Computed values

B2 PdAl (Pm-3m), on the lattice of PdGa
functional: r2SCAN
bulk modulus B: 151 GPa

Ti2Pd2Co2ZnAl (P-4m2)
functional: PBEsol
bulk modulus B: 187 GPa

Pd2Al (P6_3/mmc)
functional: PBEsol
bulk modulus B: 181 GPa

LuFeSi (P4/nmm)
functional: r2SCAN
bulk modulus B: 117 GPa

Na9PTe3 (Pm-3m)
functional: PET-OMat-S (machine-learned potential)
bulk modulus B: 21 GPa

Zr4MoC4 (I4/m)
functional: r2SCAN
bulk modulus B: 204 GPa

Sc2S2Se (R3m)
functional: rev-vdW-DF2
bulk modulus B: 39 GPa

LaInSe3 (R3m)
functional: rev-vdW-DF2
bulk modulus B: 32 GPa

TaNi7 (P-6m2)
functional: MACE-MPA-0 (machine-learned potential)
bulk modulus B: 204 GPa

NiGe3S4 (Pmmm)
functional: MACE-MPA-0 (machine-learned potential)
bulk modulus B: 78 GPa

La3Au2Sn4 (C2/m)
functional: PET-OMAD-S (machine-learned potential)
bulk modulus B: 60 GPa

MgAg2TiSe4 (I-4)
functional: r2SCAN
bulk modulus B: 52 GPa

MnNi5Al (P4/mmm)
functional: r2SCAN
remark: not the ground state; doubtful
bulk modulus B: 155 GPa

NbIrCo (P6_3/mmc)
functional: r2SCAN
bulk modulus B: 284 GPa

Rh2BiAsS2 (P2_1)
functional: PBEsol
bulk modulus B: 142 GPa

Mg4RuCu3 (P4/mmm)
functional: SevenNet-0 (machine-learned potential)
bulk modulus B: 88 GPa

LiScZrCoCu2Al3 (Pm)
functional: r2SCAN
bulk modulus B: 98 GPa

Cd2Hg2SSe3 (P3m1)
functional: PBEsol
bulk modulus B: 53 GPa

Sr2HFBr2 (P-4m2)
functional: PBEsol
bulk modulus B: 42 GPa

Ta5Cr4Mo (P4/mmm), keeping the Ta5W4Mo lattice
functional: PET-OMat-S (machine-learned potential)
bulk modulus B: 146 GPa

ordered Al0.2Sc0.8N (I4/m)
functional: PBEsol
bulk modulus B: 218 GPa

SrIrPd (Imma)
functional: SevenNet-0 (machine-learned potential)
bulk modulus B: 113 GPa

BaZn2 (Imma)
functional: HSE06
bulk modulus B: 27 GPa

Pb2CaNP (P4/mmm)
functional: PET-OMat-S (machine-learned potential)
bulk modulus B: 58 GPa

MnFeCo3Ni2Pd (C2/m)
functional: PET-OMat-S (machine-learned potential)
bulk modulus B: 168 GPa

Sr2Ni4Mg3Zn3 (P6/mmm)
functional: PBEsol
bulk modulus B: 67 GPa

Nb4MgC2As (P-6m2)
functional: PET-OMAD-S (machine-learned potential)
bulk modulus B: 136 GPa

CoNiCu5 (Cm)
functional: EAM (force field)
bulk modulus B: 129 GPa

Bi2S3 (bismuth sulphide) (R-3c)
functional: MACE-MPA-0 (machine-learned potential)
bulk modulus B: 37 GPa
experimental value: Bi2S3 (Pnma): bulk modulus 36.6 GPa

VRuNiPt (Pmmm)
functional: MACE-MPA-0 (machine-learned potential)
bulk modulus B: 246 GPa

Cu3Au-type Pt3Ge
functional: rVV10
bulk modulus B: 185 GPa

Ti3V3Ir2 (R32)
functional: MACE-MPA-0 (machine-learned potential)
bulk modulus B: 172 GPa